Simulation summary

crystal	symmetry	case	functional	electron work function [eV]
Pd4TiZr2As4	Pm	(100) facet, top layer Pd, then As, As, Pd, Zr, Zr, Pd, As, As, Pd and Ti	r2SCAN meta-GGA	4.97
AuNbS2	P-6m2	(10-10) surface, ending in AuS2 over Nb	r2SCAN meta-GGA	5.98